Simulation summary

the study of adsorption in HSE06+D4 (starting from r2SCAN's structures) gives the (110) surface of zinc-blende AlP (F-43m) (remark: at this coverage) an adsorption energy of H by HSE06+D4 of 0.54 eV.
the study of adsorption in HSE06+D4 (starting from r2SCAN's structures) predicts that a (001) slab of Cu5Au3Te (P4/nmm) has an adsorption energy of H by HSE06+D4 of 0.80 eV, an adsorption energy of CO by HSE06+D4 of -0.79 eV and an adsorption energy of H less that of CO by HSE06+D4 of 1.59 eV.
the study of adsorption in HSE06+D4 (starting from r2SCAN's structures) gives a (100) slab of Ga4Al2O9 (C2/m) (remark: at this coverage) an adsorption energy of H by HSE06+D4 of 1.71 eV.
the study of adsorption in HSE06+D4 (starting from r2SCAN's structures) gives a (11-20) slab of KSnP (R3m) (slab: large) an adsorption energy of H by HSE06+D4 of -0.80 eV.
the study of adsorption in HSE06+D4 (starting from r2SCAN's structures) predicts that a (010) slab of HfGe (Cmcm) has an adsorption energy of H by HSE06+D4 of 0.26 eV, an adsorption energy of N by HSE06+D4 of -0.20 eV and an adsorption energy of H less that of N by HSE06+D4 of 0.46 eV.
the study of adsorption in HSE06+D4 (starting from r2SCAN's structures) gives a (0001) slab of Zr2TaSn2C2 (P-3m1) an adsorption energy of H by HSE06+D4 of -0.07 eV.
the study of adsorption in HSE06+D4 (starting from r2SCAN+rVV10's structures) gives the (001) surface of Rh5AgIn6 (Pmmm) an adsorption energy of H by HSE06+D4 of -0.58 eV.
the study of adsorption in HSE06+D4 (starting from r2SCAN+rVV10's structures) gives a (100) slab of Lu3RhS6 (Fdd2) (slab: large) an adsorption energy of H by HSE06+D4 of -0.11 eV.
the study of adsorption in HSE06+D4 (starting from r2SCAN's structures) gives a (101) slab of ZrNiSi (Pnma) an adsorption energy of H by HSE06+D4 of -1.15 eV, an adsorption energy of N by HSE06+D4 of -1.92 eV and an adsorption energy of H less that of N by HSE06+D4 of 0.77 eV.
the study of adsorption in HSE06+D4 (starting from r2SCAN's structures) gives a (10-12) slab of Ti2ON (P-62m) an adsorption energy of H by HSE06+D4 of -0.91 eV.
the study of adsorption in HSE06+D4 (starting from r2SCAN's structures) predicts that a (0001) slab of BaMnO2 (P3121) has an adsorption energy of H by HSE06+D4 of -0.93 eV.
the study of adsorption in HSE06+D4 (starting from r2SCAN's structures) gives the (101) surface of Li2Mg3W5N10 (Cmcm) an adsorption energy of H by HSE06+D4 of -1.17 eV, an adsorption energy of Cl by HSE06+D4 of -2.94 eV and an adsorption energy of H less that of Cl by HSE06+D4 of 1.77 eV.